PBEsol run on Ca2FeNbO6 (#123) finished: magnetization M = 0.25 μB/atom
PBEsol run on NiAg2Cu4 (I4mm), -3% biaxial strain in the (001) plane finished: electronic DOS in a window of about ±0.2 eV centered on the Fermi energy = 0.391 states/eV per atom, strain-induced change in total energy = 3.631 meV/atom